DFT results

HSE06 ΔSCF on r²SCAN+rVV10 geometries run on bixbyite-phase In₂O₃ (111) surface after fluorination (3.4 × 10¹⁴ bridging F atoms/cm²), surface In atom (bonded to 5 O and F; 1.3 Å below the surface's top heavy atom; one of 3 alike) (remark: its lab check passed, but had no case like this; its calibration, in a metal, may not carry over) finished: EB(In 3d5/2) (E_vac = 0, calibrated to one experimental line) = 450.13 eV
r²SCAN ΔSCF on r²SCAN+rVV10 geometries run on bare non-crystalline InGaZnO₄, surface In atom (bonded to 3 O, and to Ru of the adsorbate; 0.7 Å below the adsorbate-free surface's top heavy atom) beside intact adsorbed RuCp2, adsorption density 0.86 nm⁻² (remark: its lab check passed, but had no case like this; one small patch, and a learned potential made the glass; its calibration, in a metal, may not carry over; a bond of the surface opens) finished: In 3d5/2 core-electron binding energy (CEBE) from the adsorbate-free substrate's vacuum level on a scale anchored to one measured line = 449.99 eV
r²SCAN ΔSCF on r²SCAN+rVV10 geometries run on bare InP(110), surface In atom (bonded to 3 P, and to Cl of the adsorbate; 0.4 Å below the adsorbate-free surface's top heavy atom; one of 2 alike) beside intact adsorbed HfCl4, coverage 0.68 per nm² (remark: its lab check passed, but had no case like this; its calibration, in a metal, may not carry over) finished: In 3d5/2 core-electron binding energy (CEBE) from the adsorbate-free substrate's vacuum level on a scale anchored to one measured line = 449.28 eV
PBEsol ΔSCF on r²SCAN+rVV10 geometries run on a-SiO₂ with OH coverage of 4.1 nm⁻², In atom (in CH3In; bonded to C, and to 2 O of the surface) of the adsorbed product of the step O-H* + O-InMe2* → (O)2InMe* + CH4 (earlier: InMe3 binds at O-H and loses Me as CH4), adsorption density 0.69 nm⁻² (remark: its lab check passed, but had no case like this; one small patch, and a learned potential made the glass; the surface is metastable, as it has a lower form; its calibration, in a metal, may not carry over; the product may have lower forms) finished: In 3d5/2 core-electron binding energy (CEBE) from the adsorbate-free substrate's vacuum level on a scale anchored to one measured line = 451.68 eV